Simulation summary

Q: What does r2SCAN+rVV10 give for C26H29HgNO3 (P1)?
A: The C11 is 15.3 GPa, the C12 is 11.5 GPa, the C13 is 4.5 GPa, the C22 is 16.5 GPa, the C23 is 4.6 GPa and the C33 is 29.3 GPa.